Within r²SCAN, a neutral Sr vacancy in Sr2PtH4 (I4/mmm) (35-atom cell) is found to have a mean outward shift of the defect site's first shell of neighbours of -0.226 Å and a largest shift of a host atom of 0.954 Å.

A neutral Al antisite on the Ni site (Al_Ni) in Rh₃NiAl₄ (P4/mmm, #123) (simulation box of 32 atoms) was studied in r²SCAN, where its mean outward shift of the defect site's first shell of neighbours equals 0.096 Å and its largest shift of a host atom equals 0.096 Å.

A neutral V vacancy in VAu (P4/nmm) (32-atom cell) was studied in r²SCAN, where its mean outward shift of the defect site's first shell of neighbours equals -0.055 Å and its largest shift of a host atom equals 0.147 Å.

A neutral Pt vacancy defect (Vac_Pt) (10-fold site) in MoPt₂Si₃ (Pmc2₁, #26) (simulation box of 24 atoms) was studied in r²SCAN, where its mean outward shift of the defect site's first shell of neighbours equals -0.060 Å and its largest shift of a host atom equals 0.168 Å.

A neutral Al vacancy defect (Vac_Al) (site 3 of 3) in FeIr₄Al₃ (P4/mmm, #123) (simulation box of 32 atoms) was studied in r²SCAN, where its mean outward shift of the defect site's first shell of neighbours equals 0.018 Å and its largest shift of a host atom equals 0.065 Å.

Within r²SCAN, a neutral Sc vacancy defect (Vac_Sc) (next to 3 Rh, 1 Sc and 12 Zn) in Sc₃RhZn₈ (Cm, #8) (simulation box of 36 atoms) is found to have a mean outward shift of the defect site's first shell of neighbours of -0.003 Å and a largest shift of a host atom of 0.141 Å.

Within r²SCAN, a neutral Zr vacancy defect (Vac_Zr) (next to 1 C and 2 O) in Zr₄CO (Pnc2, #30) (simulation box of 24 atoms) is found to have a mean outward shift of the defect site's first shell of neighbours of 0.086 Å and a largest shift of a host atom of 0.148 Å.

Within r²SCAN+D3(BJ), a neutral Pt vacancy defect (Vac_Pt) (site 2 of 3) in TiPt₃SSe₇ (Cm, #8) (simulation box of 24 atoms) is found to have a mean outward shift of the defect site's first shell of neighbours of -0.124 Å and a largest shift of a host atom of 0.690 Å.

A neutral Cu antisite on the Ru site (Cu_Ru) in RuCuAl₆ (P2/m, #10) (simulation box of 32 atoms) was studied in r²SCAN, where its mean outward shift of the defect site's first shell of neighbours equals 0.006 Å and its largest shift of a host atom equals 0.093 Å.

Within r²SCAN, a neutral Sr vacancy (12-fold site) in Sr3Zn2Sn2 (Immm) (35-atom cell) is found to have a mean outward shift of the defect site's first shell of neighbours of 0.075 Å and a largest shift of a host atom of 0.159 Å.

Within GGA-PBEsol, a neutral Pt antisite on the Sc site (Pt_Sc) in Sc₂VPt₉ (P4/mmm, #123) (simulation box of 24 atoms) is found to have a mean outward shift of the defect site's first shell of neighbours of 0.003 Å and a largest shift of a host atom of 0.107 Å.

Within r²SCAN, a neutral Al antisite on the Zn site (Al_Zn) (next to 2 Al and 10 Zn) in Zn₇Al (Fm3̄m, #225) (simulation box of 32 atoms) is found to have a mean outward shift of the defect site's first shell of neighbours of 0.008 Å and a largest shift of a host atom of 0.023 Å.

A neutral S-on-Pt antisite (next to 6 Se) in SnPt2S2Se4 (P3m1) (36-atom cell) was studied in r²SCAN+D3(BJ), where its mean outward shift of the defect site's first shell of neighbours equals 0.076 Å and its largest shift of a host atom equals 0.102 Å.

Within HSE, a neutral F vacancy defect (Vac_F) (site 3 of 4) in KSb₄F₁₃ (I4̄, #82) (simulation box of 36 atoms) is found to have a mean outward shift of the defect site's first shell of neighbours of -0.271 Å and a largest shift of a host atom of 0.275 Å.

Within r²SCAN, a neutral Sc vacancy defect (Vac_Sc) (next to 2 As, 3 Bi and 1 Sb) in Sc₄AsSbBi₂ (P2/m, #10) (simulation box of 32 atoms) is found to have a mean outward shift of the defect site's first shell of neighbours of -0.013 Å and a largest shift of a host atom of 0.154 Å.

Within r²SCAN, a neutral Pd vacancy defect (Vac_Pd) (site 2 of 3) in MoPd₅ (Cmmm, #65) (simulation box of 36 atoms) is found to have a mean outward shift of the defect site's first shell of neighbours of -0.043 Å and a largest shift of a host atom of 0.156 Å.